Calculated properties

Formula & Space group & System & Method & Remark & Result & lab value \\
\hline
Au$_7$Cu & Fmmm & - & DFT (PBEsol) & - & bulk modulus 173 GPa & - \\
Ir8Si & I4/mmm & on the lattice of Ni8Si & MACE-MPA-0 (machine-learned potential) & - & polycrystalline shear modulus in the Voigt-Reuss-Hill approximation 392.0 GPa; E$_{VRH}$ 1067 GPa; C$_{11}$ 1826 GPa; C$_{12}$ 921.7 GPa; C$_{13}$ 1066 GPa; C$_{33}$ 1732 GPa & - \\
ScBi$_2$Sb & Cmc2$_1$ & - & r2SCAN meta-GGA & - & formation energy per atom -0.33 eV per atom & - \\
SnPtSe$_4$ & C2/m & - & r2SCAN+rVV10 & - & unit cell dimension a 11.83 Å; b 3.780 Å; lattice parameter c 6.517 Å; ρ 7.308 g/cm³; average nearest-neighbor distance 2.552 Å; angle β between the conventional lattice vectors a and c 100.8 ° & - \\
La4PdPt3Si4 & Cc & - & r2SCAN meta-GGA & - & calculated band gap 0.00 eV & - \\
NaBiTi$_2$O$_6$ (sodium bismuth titanate) & C2/c & - & optPBE-vdW & - & formation energy per atom -2.63 eV per atom & - \\
C$_4$H$_9$N$_7$ & P2$_1$/m & at a pressure of 6 GPa & HSEsol & doubtful & direction-averaged hole mass m$_h$ (harmonic mean) 4.507 m0 & - \\
Fe$_3$Cu & P4/mmm & in the unit cell of Fe$_3$Ir & PBEsol+DMFT & - & maximum long-time d-shell magnetic moment in the paramagnetic phase 2.305 μB; maximum instantaneous local moment of a d shell 2.624 μB & - \\
HgGaCl4 & P-1 & at 1 GPa & rev-vdW-DF2 & - & atomic volume 25.5 A^3/atom & - \\
ZrAl$_5$C$_4$ & P3m1 & - & rev-vdW-DF2 & - & DOS near E$_F$ (about ±0.2 eV) 0.310 states/eV per atom & - \\
V$_3$Te$_4$ & C2/m & under +4.5% shear between [100] and [010] & DFT (PBEsol) & - & DOS near E$_F$ (about ±0.2 eV) 0.733 states/eV per atom; spin polarization around the Fermi energy 9.14 %; largest atomic spin magnetic moment 1.681 μB; strain energy 7.161 meV per atom; shear stress σ$_s$ 2.436 GPa & - \\
Cs$_2$CuRhF$_6$ & Fm-3m & - & LDA+U & without LO-TO splitting & highest-frequency Γ mode without LO–TO splitting 457 cm⁻¹ & - \\
Fe$_2$PdPtTe$_8$ & C2/m & under biaxial strain of +1% in the (001) plane & r2SCAN meta-GGA & doubtful: the cells may be in different spin or electronic states, so their differences needn't come from the stated change & DOS near E$_F$ (about ±0.4 eV) 0.563 states/eV per atom; spin polarization around the Fermi energy -10.49 %; largest atomic spin magnetic moment 2.446 μB; strain energy -1.658 meV per atom; ⟨σ$_∥$⟩ (tension positive) 0.357 GPa & - \\
Hf$_3$Ge$_2$ & P4/mbm & (001)-plane biaxial strain: -3.6%, cell clamped out of plane & SG4 & - & DOS near E$_F$ (about ±0.2 eV) 0.652 states/eV per atom; strain energy 58.38 meV per atom; ⟨σ$_∥$⟩ (tension positive) -15.11 GPa & - \\
Yb$_3$Ag$_2$HgGe$_3$ & Ima2 & - & r2SCAN meta-GGA & - & energy relative to the Amm2 ordering 3.958 meV per atom & - \\
HgZn4Se4Te & R3m & - & r2SCAN meta-GGA & - & atomic volume 25.1 A^3/atom & - \\
CoGe$_2$ (cobalt digermanide) & C2/m & under biaxial strain of +3% in the (001) plane & r2SCAN+rVV10 & - & calculated band gap 0.00 eV & unstrained CoGe2 (phase not stated): band gap = 0 eV (metallic, no gap) \\
MnFe$_2$Ni$_8$ & C2/m & uniaxial strain ε = +2.4% along [100] & DFT (PBEsol) & - & atomic volume 10.8 A^3/atom & - \\
Pd$_2$Ir$_3$Ni$_2$ & R3m & - & DFT (PBEsol) & - & calculated band gap 0.00 eV & - \\
Ag$_6$Cu & R-3 & - & AM05 & - & DOS near E$_F$ (about ±0.2 eV) 0.264 states/eV per atom & - \\
Ni$_2$Co$_4$Al$_3$ & P-3m1 & - & DFT (PBEsol) & - & transverse wave speed c$_T$ in a polycrystalline solid 2.636 km/s; Debye temperature from elastic constants 395.3 K & - \\
PtNi$_2$In$_4$ & R-3m & - & DFT (PBEsol) & - & atomic volume 18.9 A^3/atom & - \\
Hf$_3$VCo$_4$ & P4/mmm & (001)-plane biaxial strain: +2%, cell clamped out of plane & HISS & - & calculated band gap 0.00 eV & - \\
hydrogen bromide phase III & - & under biaxial strain of -2.4% in the (001) plane & DFT-LDA & - & calculated band gap 4.18 eV & - \\